Crystal	Space group	Method	Largest spin moment on one atom [μB]
NaCrF₆	Fm3̄m, cubic	HSE12s	1.050